C-type Y2O3, oxygen divacancy, charge +1, spin 1/2, about C2 symmetry, nucleus: Y with 5 O at 2.22 to 2.32 Å, 4.19 Å from the atom with the most spin, mean of 2 alike by PBEsol on HSE06 geometries (remark: hardly checked against measurements for such a metal; the orbital term is left out, and may be large; the isotropic part lacks core polarization) -> isotropic ⁸⁹Y hyperfine coupling a -37.0 MHz, axial ⁸⁹Y hyperfine coupling b (A∥ = a + 2b) -2.10 MHz